formula, space group, system, functional, remark, average volume per atom [Å³/atom]
triclinic Co3RuNi4Si4, P-1, -, SevenNet-l3i5 (machine-learned potential), doubtful: it relaxed to a cell whose proportions differ from the given one's by over 8%, 11.4
NaCrHfTe4, Cm, spins alternating (110) planes, r2SCAN, -, 31.4
orthorhombic Pb3S2Te, Immm, -, r2SCAN, -, 29.4
PAt3, R-3, -, PET-MAD-S 1.6+D3(BJ) (machine-learned potential), doubtful: it relaxed to a cell whose proportions differ from the given one's by over 8%, 42.3